Calculated properties

| formula | symmetry | case | theory | calculated band gap E_g [eV] |
|---|---|---|---|---|
| NbTaLi2O6 | R3 | at 2.5 GPa | PBE | 4.12 |